First-principles data

Sr3CaRh6Zn2 (R3m) by rev-vdW-DF2 (remark: doubtful: it includes the strain energy of another functional's geometry) -> mixing energy relative to Sr2Rh3Zn and Ca2Rh3Zn in the R-3m structure 4.830 meV/atom